Simulation summary

Calculations on Co2Hf5Sb (space group No. 69) with AM05 yield an electronic density of states near the Fermi level (within about 0.4 eV) of 1.028 states/eV per atom.
With r2SCAN, we obtain for Zn8Pt (space group No. 139) an a-axis lattice constant of 8.162 Å, a length of lattice vector c of 3.778 Å, a density of 9.475 g/cm³, a mean nearest-neighbour distance of 2.692 Å and an average bond length from Zn to its 12 closest atoms of 2.704 Å.
Calculations on a neutral gallium vacancy (V_Ga) (site 4 of 5) in AlGa5P3Sb3 (space group No. 25) (24-atom cell, from the pure elements) with MACE-MPA-0 (machine-learned potential) yield an E_form of 3.4 eV.
Calculations on an isolated sheet of LaH2I (space group No. 166) (2 layers) with r2SCAN+rVV10 yield an electron affinity (EA) of 3.8 eV.
Calculations on Pt4Pd4Zn (space group I4/mmm) with PET-OMat-S (machine-learned potential) (remark: without LO-TO splitting) yield a highest optical phonon frequency at Γ of 180 1/cm.
Calculations on substitutional cadmium on the aluminum site (Cd_Al) in AlTa2Zr3C2 (space group No. 156) (1 in 4) with r2SCAN yield an electronic density of states near the Fermi level (within about 0.4 eV) of 0.615 states/eV per atom.
Calculations on a neutral Sb vacancy (site 2 of 2) in In3GaSb4 (space group C2) (24-atom cell) with HSE06 yield an electronic density of states near the Fermi level (within about 0.4 eV) of 0.361 states/eV per atom.
With HSE06, we obtain for CuTiZr (space group No. 129) an average volume per atom of 17 A^3/atom.
Calculations on substitutional tantalum on the tungsten site (Ta_W) (site 1 of 2) in MoTiW2Te8 (space group No. 156) (1 in 6) with rVV10 yield an electronic density of states near the Fermi level (within about 0.4 eV) of 0.407 states/eV per atom.
With rVV10, we obtain for an isolated sheet of Sn2CaBr6 (space group No. 12) (2 layers) (remark: doubtful) a harmonic mean of the directional hole effective masses of 1.823 m₀.
With HSE06, we obtain for Ag3Al (space group C2/m) an electronic density of states near the Fermi level (within about 0.4 eV) of 0.242 states/eV per atom.
Calculations on a neutral arsenic vacancy (V_As) (next to 2 Ga and 2 In) in Ga7InAs2Sb6 (space group No. 1) (32-atom cell) with PBEsol yield a calculated energy gap between occupied and unoccupied states of 0.000 eV.
With SCAN+rVV10, we obtain for the (101) surface plane of Sn4PtIr (space group No. 123) (14.8 Å film) (remark: doubtful: it includes the strain energy of another functional's geometry) a surface formation energy of 0.9 J m⁻².
With r2SCAN, we obtain for AgYMg2 (space group No. 216) a formation enthalpy of -0.2 eV atom⁻¹.
With HSE06, we obtain for the (100) surface plane of AlFeLa2O6 (space group No. 87) (5.4 Å film) (remark: not the ground state) a mean nearest-neighbour distance of 1.952 Å, a vertical distance between the film's topmost and bottommost nuclei of 4.669 Å and a minimum nearest-neighbour distance of 1.798 Å.
With TASK, we obtain for trilithium arsenide (space group No. 194) a calculated direct band gap of 3.091 eV.